First-principles data

Crystal, System, Functional, "S QTAIM charge (single atom, 3.9 Å from the defect centre, higher-valued of 2 site types there) [e]", "S Bader charge (mean of 2 atoms, 4.0 Å from defect centre) [e]", "Mo Bader charge (mean of 2 atoms, 4.3 Å from defect centre) [e]"
2H-MoS2, "complex of a titanium-for-molybdenum substitution and interstitial hydrogen, 2H polytype, at the measured lattice, charge -1", r²SCAN, -0.65, -0.66, 1.22